| Crystal | Space group | System | Functional | Total magnetic moment per atom [μ_B/atom] |
|---|---|---|---|---|
| CoNiAgAl | #25 | - | optB88-vdW | 0.3 |
| MnAlPb | #62 | - | DFT-r2SCAN | 1.1 |
| Y2LuFeO | #123 | at 15 GPa | DFT-HSE06 | 0.3 |
| Ba2ScRuO6 | R-3m | on the lattice of Ba2LaRuO6 | rev-vdW-DF2+SOC | 0.3 |